Simulation summary

We ran r²SCAN+U on triclinic Mn3Na4Sb2O10 (P-1, triclinic) (remark: without LO-TO splitting) and found that its highest Γ-point phonon frequency is 636 cm⁻¹.
When cubic CdO2 (Pa-3, cubic) is calculated with PBE0, the formation energy per atom is -0.53 eV atom⁻¹.
We ran strained cells' stresses (r²SCAN) on Cu2Al2TeS3 (C2) and found that its longitudinal elastic constant supplied to AMSET is 123 GPa.
When CuNiMnO4 (Imma) is calculated with r²SCAN+U, the maximum atomic magnetic moment μ_max is 2.75 μ_B, the μ0M is 0.66 T, the absolute spin polarisation at the Fermi level is 100 % and the E(lowest non-FM order) − E(FM) is 9 meV per magnetic atom.
We ran r²SCAN+rVV10 on monoclinic Ta3NdO9 (P21/m, monoclinic) and found that its D_calc is 8.33 g/cm^3 and its decomposition energy (negative if stable) is -3 meV atom⁻¹.
We ran HSE06, with r²SCAN's spin-orbit correction on stannite-type CdCu2SiTe4 and found that its theoretical energy gap of the photodiode's absorbing layer is 1.16 eV.
When orthorhombic Sn4CaTe5 (Immm, orthorhombic) (temperature: 300) is calculated with r²SCAN+rVV10, the c-axis lattice thermal conductivity at 300 K from the Boltzmann transport equation with r2SCAN is 0.87 W/mK.
We ran G0W0 with spin-orbit coupling on orthorhombic TiBi2O5 (Cmc21, orthorhombic) and found that its theoretical E_gap is 3.88 eV.
We ran r²SCAN on tetragonal AuSc3O (I4/mcm, tetragonal) and found that its D_calc is 6.97 g/cm^3, its decomposition energy (negative if stable) is -72 meV atom⁻¹, its energy of cohesion is 5.46 eV atom⁻¹ and its total DOS at the Fermi energy is 0.25 per eV per atom.
We ran G0W0 with spin-orbit coupling on BaCdPF (P4/nmm) and found that its theoretical E_gap is 2.09 eV.
When monoclinic IrMnS4 (P21/c, monoclinic) is calculated with r²SCAN, the atomic volume is 14.2 A^3/atom.
When trigonal In3BiTe2 (P3m1, trigonal) is calculated with r²SCAN+rVV10, the formation energy per atom is -0.26 eV atom⁻¹.
When triclinic Ti3Y4O12 (P1, triclinic) is calculated with r²SCAN, the bulk modulus B0 is 150 GPa.
We ran r²SCAN+rVV10, with independent particles on shandite Sn2Rh3S2 and found that its film k at 248 nm is 2.32 and its thin-film refractive index (n) at λ = 248 nm is 1.99.
When orthorhombic NiMnO3H (Cmc21, orthorhombic) is calculated with r²SCAN, with HSE06's ε∞, the maximum zone-center phonon frequency with LO-TO splitting is 3037 cm⁻¹.
We ran HSE on tetragonal CdBeGe2As4 (I-4, tetragonal) and found that its theoretical E_gap is 1.04 eV.
When chalcopyrite SnBeAs2 is calculated with evGW0, the theoretical E_gap is 1.57 eV.
We ran r²SCAN on Ti6Ga2N (P-3m1) and found that its D_calc is 5.50 g/cm^3, its decomposition energy (negative if stable) is 27 meV atom⁻¹, its energy of cohesion is 5.07 eV atom⁻¹ and its total DOS at the Fermi energy is 0.41 per eV per atom.
We ran QSGW with the vertex on tetragonal Cd3Mg2TeS4 (I-4m2, tetragonal) and found that its vertex-corrected QSGW band gap is 2.40 eV and its minimum direct band gap from QSGW with vertex corrections is 2.54 eV.
When tetragonal Co4Mn3Si (I4/mmm, tetragonal) is calculated with r²SCAN, the imaginary part of the interband dielectric function averaged over 800–2500 nm is 31.3, the volume-normalized absorption cross-section of a small spherical particle in water, averaged over λ = 700–1350 nm is 7.72 μm² per μm³ and the volume-normalized absorption cross-section of a small spherical particle in water, averaged over λ = 400–700 nm is 7.5 μm² per μm³.
When the (151) surface of YInSn2 (Cmmm) is calculated with r²SCAN, the surface energy per unit area is 0.74 J/m².
We ran r²SCAN on tetragonal AlCuGeSe4 (I-4, tetragonal) and found that its bulk modulus B0 is 45 GPa.
We ran r²SCAN on rhombohedral GaRu4Mn2Ge (R-3m, rhombohedral) and found that its maximum atomic magnetic moment μ_max is 3.19 μ_B, its μ0M is 0.00 T, its absolute spin polarisation at the Fermi level is 0.00 % and its E(lowest non-FM order) − E(FM) is -73 meV per magnetic atom.
When the (10-10) surface of D019 MoRh3 (P63/mmc) is calculated with r²SCAN, the work function Φ is 4.83 eV.